Formula	Case	Functional	Remark	Result
γ-InSe:As (R3m) with 6.25% of Se replaced by As (1.1 × 10^21 cm^-3)	bulk layered, fixed cell of the undoped crystal (r2SCAN+rVV10), periodic neutral dopants, lower-half site (along z) with 3 In nearest neighbors, 3m site, SOC excluded	TASK on r2SCAN+rVV10 geometries	the same calculation in HSE06 missed its lab check; another form is close in energy, and other methods may prefer it	theoretical change in the band gap (undoped host with as many holes in jellium) 0.036 eV; rise of the absorption edge (undoped host with as many holes in jellium) 0.928 eV; optical effective mass (undoped host with as many holes in jellium) 0.699 m_e; unscreened plasma energy (undoped host with as many holes in jellium) 1.45 eV
α-Ga2O3:Zr (R-3c) with Zr_Ga on 6.25% of Ga sites, 2.6×10²¹ cm⁻³	non-SOC calculation, ordered array of neutral impurities, host at its undoped r2SCAN lattice constants	r2SCAN meta-GGA	the same calculation in HSE06 missed its lab check	theoretical change in the band gap (undoped host with as many electrons in jellium) -0.038 eV; optical effective mass (undoped host with as many electrons in jellium) 0.536 m_e; unscreened plasma energy (undoped host with as many electrons in jellium) 2.58 eV
CdTe (space group F-43m) doped with 4.5×10²⁰ cm⁻³ Na occupying 3.12% of the Cd sublattice	periodic impurity array (q = 0), undoped r2SCAN+rVV10 latt. params., w/o SOC	TASK on r2SCAN geometries	the same calculation in HSE06 missed its lab check	theoretical change in the band gap (undoped host with as many holes in jellium) 0.016 eV; rise of the absorption edge (undoped host with as many holes in jellium) 0.257 eV; optical effective mass (undoped host with as many holes in jellium) 0.622 m_e; unscreened plasma energy (undoped host with as many holes in jellium) 1.00 eV
anatase TiO2 (I41/amd) doped with H on 0.781% of the O sites (4.6×10²⁰ cm⁻³)	non-SOC calculation, ordered array of neutral impurities, host at its undoped r2SCAN lattice constants	TASK on r2SCAN geometries	the same calculation in HSE06 missed its lab check	theoretical change in the band gap (undoped host with as many electrons in jellium) 0.027 eV; optical effective mass (undoped host with as many electrons in jellium) 0.812 m_e; unscreened plasma energy (undoped host with as many electrons in jellium) 0.881 eV